First-principles data

Within PET-MAD-S 1.6 (machine-learned potential), Rb2GaF5 (space group P4/mmm) is found to have a ΔEf of -3.07 eV per atom.
Within vdW-DF-C09, TiPdCu2 (space group Pmmn) (remark: doubtful: it includes the strain energy of another functional's geometry) is found to have a ΔEf of -0.32 eV per atom.
Ag3TaS3Se (space group R3m) was studied in DFT-PBEsol, where its ΔEf equals -0.47 eV per atom.
Within DFT-HSE06, CsMgH2F (space group P4/mmm) (remark: doubtful: it includes the strain energy of another functional's geometry) is found to have a ΔEf of -1.22 eV per atom.
Within DFT-HSE06, SrMgAg2Zn2 (space group P-3m1) is found to have a ΔEf of -0.22 eV per atom.
BaSrCaS3 (space group C2/m) was studied in rev-vdW-DF2, where its ΔEf equals -2.26 eV per atom.
Within MACE-MPA-0 (machine-learned potential), Hf3VCN2 (space group I4mm) is found to have a ΔEf of -1.15 eV per atom.
Within SevenNet-l3i5 (machine-learned potential), ScSb2Se4Br (space group C2/m) is found to have a ΔEf of -0.77 eV per atom.
ordered Sn0.4Si0.1Ge0.5 (space group R3m) was studied in optB88-vdW (remark: doubtful: it includes the strain energy of another functional's geometry), where its ΔEf equals 0.07 eV per atom.
AlBAs2 (space group Pmn21) was studied in DFT-HSE06, where its ΔEf equals -0.16 eV per atom.
GaAt3 (space group C2/m) was studied in HSE06+D3(BJ), where its ΔEf equals -0.58 eV per atom.
Cu2Sn (space group Fm-3m) was studied in RPA@r2SCAN, where its ΔEf equals 0.22 eV per atom.
Lu10PN (space group P2/m) was studied in AM05 (remark: doubtful: it includes the strain energy of another functional's geometry), where its ΔEf equals -0.49 eV per atom.
MgAs2 (space group Pna21) was studied in WC, where its ΔEf equals -0.23 eV per atom.
MgSbAs (space group Pna21) was studied in PET-OMat-S (machine-learned potential), where its ΔEf equals -0.19 eV per atom.
Within DFT (LDA), In4NPAs2 (space group R3m) is found to have a ΔEf of -0.05 eV per atom.